Simulation summary

- EuCoAl3Si (space group Cmcm): r²SCAN modulus of elasticity in shear 63 GPa, Young's modulus of elasticity 153 GPa
- Ru₃DyB₂ (space group P6/mmm, no. 191): PBE modulus of elasticity in shear 108 GPa, Young's modulus of elasticity 278 GPa
- ZnNi2TeO6 (space group R3): r²SCAN modulus of elasticity in shear 72 GPa, Young's modulus of elasticity 190 GPa
- ReTeS (space group F-43m, no. 216): r²SCAN+rVV10 modulus of elasticity in shear 51 GPa, Young's modulus of elasticity 128 GPa
- BiBaNa (space group P-62m, no. 189): r²SCAN+rVV10 modulus of elasticity in shear 19 GPa, Young's modulus of elasticity 46 GPa
- cubic cesium tin chloride: r²SCAN modulus of elasticity in shear 11 GPa, Young's modulus of elasticity 29 GPa
- LiSbF6 (space group R-3): r²SCAN+rVV10 modulus of elasticity in shear 24 GPa, Young's modulus of elasticity 56 GPa
- ReK₃O₄ (space group I-42m, no. 121): r²SCAN+rVV10 modulus of elasticity in shear 17 GPa, Young's modulus of elasticity 45 GPa